Computed values

InAlSb2 (I-42d), 121Sb Mössbauer effect by r²SCAN+rVV10 -> δ(Sb) relative to InSb 0.98 mm/s, eQV_zz(Sb) 2.34 mm/s, electric field gradient (EFG) V_zz at antimony nuclei -5.34 ×10²¹ V/m², antimony electric field gradient (EFG) asymmetry parameter 0.80
potassium aluminium molybdate (P-3m1) by DFT (r2SCAN) -> 3p orbital population per K atom (occupied states) 6.0, mean energy of the filled potassium 3p states measured from the valence band edge -10.86 eV, 3p orbital population per Al atom (occupied states) 0.6, mean energy of the filled aluminum 3p states measured from the valence band edge -4.42 eV, 4d orbital population per Mo atom (occupied states) 3.4, mean energy of the filled molybdenum 4d states measured from the valence band edge -3.71 eV
VW2Mo (Immm) by DFT (r2SCAN) -> ΔE_f -0.1 eV per atom
tetrathallium mercury hexaiodide (P4/mnc) by r²SCAN+rVV10 -> Bader volume averaged over Tl sites 30.8 Å^3, Bader volume averaged over Hg sites 23.9 Å^3, Bader volume averaged over I sites 42.8 Å^3
CsNaSb2 (Pnma) by r²SCAN+rVV10 -> magnitude of e²qQ/h at the Na site 0.893 MHz, Na NQR frequency ν_NQR (highest line) 0.483 MHz
VNi6Pt (P-6m2) by DFT (r2SCAN) (remark: metallic, and in good metals electrons carry most of the heat) -> B/G 2.57, longitudinal sound velocity v_L 5.46 km s⁻¹, transverse acoustic velocity 2.76 km s⁻¹, v_m 3.10 km s⁻¹, θ_D 410 K, minimum lattice thermal conductivity κ_min 1.2 W/m·K
Ag5Sb (P-62m) by DFT (r2SCAN) -> resistivity × MFP, worst axis 14.3 ×10⁻¹⁶ Ω m²
Ti4Au3Al2 (C2/m) by DFT (r2SCAN) -> average volume per atom 17 Å3/atom
RbGdCdSe3 (Cmcm) by r²SCAN+rVV10 -> magnetic moment per atom 0.0 Bohr magnetons per atom
Ga2AlAsSe3 (Cm) by r²SCAN+rVV10 -> ΔE_f -0.7 eV per atom
NbCoGa (P6_3/mmc) by DFT (r2SCAN) -> 4d orbital population per Nb atom (occupied states) 4.3, niobium 4d band centre (filled states only, Fermi level at zero) -2.62 eV, 3d orbital population per Co atom (occupied states) 7.8, cobalt 3d band centre (filled states only, Fermi level at zero) -2.13 eV, 4s orbital population per Ga atom (occupied states) 1.1, gallium 4s band centre (filled states only, Fermi level at zero) -7.38 eV
silver yttrium double molybdate (I-4m2) by DFT (r2SCAN) -> electron mass m* in the basal (ab) plane 1.1 m₀, electron effective mass along the c axis 1.2 m₀
Cu2MgSe2 (P21) by DFT (r2SCAN) -> ΔE_f -0.6 eV per atom
CaAgBiF6 (P4_2nm) by r²SCAN shifted to the HSE06 gap + spin-orbit coupling -> index of refraction at 589 nm for light polarized perpendicular to the c-axis 1.61, c-axis refractive index at 589 nm 1.65
C14H10CdN2O5 (P2/c) by r²SCAN+rVV10 -> E_hull 224 meV/atom, energy of cohesion 5.20 eV per atom, density ρ 2.12 g/cc
Ba4ZnNb3O12 (Im-3m) by hybrid DFT (HSE06) -> computed band gap in one spin channel 3.94 eV